Computed values

With DFT (r2SCAN), we obtain for a Zn atom (neighbours O at 1.89, 1.92, 2.15 and 2.38 Å; nearest metal Zn at 3.03 Å; 1.73 Å from the defect) at an O vacancy (charge +2; the missing O was bonded to 1 In, 1 Ga and 1 Zn; nearest metals Zn at 1.7 Å, In at 2.1 Å, Ga at 2.9 Å, Zn at 3.2 Å and Zn at 3.5 Å) in amorphous InGaZnO4 (cooled at 270 K/ps) (remark: not checked against measurements; a learned potential made the glass; includes a lasting rearrangement of the glass; without the cell's charged background, about 0.2 eV higher per unit of positive charge; with the core hole its sign may differ) an initial-state Zn 1s binding-energy shift (relative to its element's mean in the defect-free film) of 0.83 eV and an initial-state Zn 1s binding-energy shift (relative to the same atom without the defect) of 1.16 eV.